Computed values

GGA-PBEsol predicts that Al₅AuW₂ (#123) ((001) plane strained biaxially by +1%) (remark: doubtful) has a DOS within ~0.2 eV of E_F of 0.208 states/eV per atom.
optB86b-vdW predicts that θ-Al2Cu (I4/mcm) (remark: doubtful: the k-mesh, or the interpolation on it, may be too coarse) has a DOS within ~0.2 eV of E_F of 0.340 states/eV per atom.
r²SCAN gives ordered IrSi₀.₂₅Ge₀.₇₅ (#6) (with the lattice vectors of Ni₄SiGe₃) a DOS within ~0.2 eV of E_F of 0.477 states/eV per atom.
PBEsol+D3(BJ) predicts that CdGeO₅Sr₂ (#25) has a DOS within ~0.2 eV of E_F of 0.137 states/eV per atom.
GGA-PBEsol predicts that LaLi (#221) (with the lattice vectors of LaMg) has a DOS within ~0.2 eV of E_F of 1.696 states/eV per atom and an average Fermi velocity of 3.284 10⁵ m/s.
LAK gives titanium(II) sulfide (TiS) (#194) a DOS within ~0.2 eV of E_F of 0.617 states/eV per atom.
LAK predicts that BaFe₂S₄ (#87) (uniaxially strained by -1% along [001]) (remark: doubtful: the average over energy may be far from the value at the Fermi level itself, and can even change the other way) has a DOS within ~0.2 eV of E_F of 0.693 states/eV per atom.
r²SCAN predicts that ZrNbFe2 (Amm2) has a DOS within ~0.2 eV of E_F of 1.011 states/eV per atom and an average Fermi velocity of 2.470 10⁵ m/s.
GGA-PBEsol gives Sn₂Zr (#70) a DOS within ~0.2 eV of E_F of 0.360 states/eV per atom.
GGA-PBE gives Al₂CuRh (#99) ((001) plane strained biaxially by -1%) a DOS within ~0.2 eV of E_F of 0.424 states/eV per atom, an average Fermi velocity of 4.828 10⁵ m/s and a strain energy of 2.094 meV per atom.
GGA-PBE predicts that RuNi (Pm-3m) has a DOS within ~0.2 eV of E_F of 1.194 states/eV per atom, an average Fermi velocity of 4.049 10⁵ m/s and a total energy with respect to the P3m1 structure of 127.4 meV per atom.
GGA-PBEsol gives Cu₂MnSnTe₄ (#121) a DOS within ~0.2 eV of E_F of 0.258 states/eV per atom, a degree of spin polarisation around E_F of -1.61 % and a highest spin moment of any atom of 4.655 μB.
GGA-PBE gives Pt3PdSi4 (Pm) (+1.5% uniaxial strain along [100]) a DOS within ~0.2 eV of E_F of 0.241 states/eV per atom.
GGA-PBEsol predicts that CoFe (#38) ((100) plane strained biaxially by +2.4%) has a DOS within ~0.2 eV of E_F of 0.941 states/eV per atom, a degree of spin polarisation around E_F of -62.57 %, a highest spin moment of any atom of 2.651 μB and a mean in-plane normal stress in the tension-positive convention of 8.784 GPa. Measurements on unstrained CoFe (Pm-3m) find an ordered moment of 2.9 μB (for Fe, ordered alloy, neutron diffraction and magnetometer).
GGA-PBE predicts that Nb₂W₅ (#12) ((010) plane strained biaxially by -1%) has a DOS within ~0.2 eV of E_F of 0.422 states/eV per atom, a strain energy of 4.580 meV per atom and a mean in-plane normal stress in the tension-positive convention of -4.635 GPa.
DFT-LDA gives NiRu₅Ta₂Ti₂ (#99) (uniaxially strained by -3.6% along [100]) a DOS within ~0.2 eV of E_F of 0.780 states/eV per atom.
GGA-PBE predicts that MnNbP2 (P-3m1) has a DOS within ~0.2 eV of E_F of 0.576 states/eV per atom, an average Fermi velocity of 3.077 10⁵ m/s, a degree of spin polarisation around E_F of -13.04 % and a highest spin moment of any atom of 2.092 μB.
DFT-LDA predicts that CGe₃ (#12) ((010) plane strained biaxially by -2%) has a DOS within ~0.2 eV of E_F of 0.062 states/eV per atom.
GGA-PBEsol gives Mn2CoPdSb2 (R3m) a DOS within ~0.2 eV of E_F of 0.469 states/eV per atom, a degree of spin polarisation around E_F of 42.47 % and a highest spin moment of any atom of 3.635 μB.
GGA-PBE gives Al₂AsGa₂N₃ (#6) (uniaxially strained by -1% along [100]) a DOS within ~0.2 eV of E_F of 0.046 states/eV per atom.
rVV10 gives BrPRe (#187) a DOS within ~0.2 eV of E_F of 0.894 states/eV per atom.
PBE+D3(BJ) predicts that NbSeTe (P63mc) has a DOS within ~0.2 eV of E_F of 1.003 states/eV per atom, an isotropic shear modulus μ (Hill approximation) of 22.84 GPa, a VRH Young's modulus of 58.71 GPa, an elastic stiffness c11 of 119.7 GPa, an elastic stiffness c12 of 39.22 GPa and an elastic stiffness c13 of 9.35 GPa.
AM05 gives Pb₃Si₅ (#38) a DOS within ~0.2 eV of E_F of 0.285 states/eV per atom.
GGA-PBEsol gives an isolated sheet of BrNV (with the lattice vectors of NbNBr) a DOS within ~0.2 eV of E_F of 1.236 states/eV per atom, a degree of spin polarisation around E_F of 99.97 % and a highest spin moment of any atom of 1.106 μB.
GGA-PBE gives chromium mononitride (CrN) (#139) (with the lattice vectors of MoN) (remark: doubtful) a DOS within ~0.2 eV of E_F of 0.768 states/eV per atom and an average Fermi velocity of 3.391 10⁵ m/s.
PBE+D3(BJ) gives WZrSe4 (P-6m2) (on the lattice of WMoSe4) a DOS within ~0.2 eV of E_F of 0.363 states/eV per atom.
WC gives ordered HgTe₀.₅S₀.₅ (#166) a DOS within ~0.2 eV of E_F of 0.483 states/eV per atom and an average Fermi velocity of 6.218 10⁵ m/s.
GGA-PBE predicts that IrNiRu₂ (#156) has a DOS within ~0.2 eV of E_F of 1.060 states/eV per atom, a direction-averaged Drude plasma frequency of 6.550 eV, an ab-plane unscreened plasma frequency of 6.806 eV, a c-axis Drude plasma frequency of 6.005 eV, a ⟨ρλ⟩ (orientational average) of 6.092 10⁻¹⁶ Ω m² and a basal-plane resistivity scaling figure of merit (ρ_0λ) of 5.802 10⁻¹⁶ Ω m².
GGA-PBEsol predicts that C₂CoFeO₆ (#148) has a DOS within ~0.2 eV of E_F of 0.836 states/eV per atom, a degree of spin polarisation around E_F of -100 % and a highest spin moment of any atom of 3.466 μB.
AM05 gives MnFeNi6 (P4/mmm) a DOS within ~0.2 eV of E_F of 0.820 states/eV per atom, a degree of spin polarisation around E_F of -33.58 % and a highest spin moment of any atom of 3.181 μB.
GGA-PBEsol predicts that Fe3CoPt2 (P3m1) has a DOS within ~0.2 eV of E_F of 1.150 states/eV per atom, a degree of spin polarisation around E_F of -64.56 % and a highest spin moment of any atom of 2.776 μB.
PBE+D3(BJ) gives Ba₂Bi (#139) a DOS within ~0.2 eV of E_F of 0.646 states/eV per atom.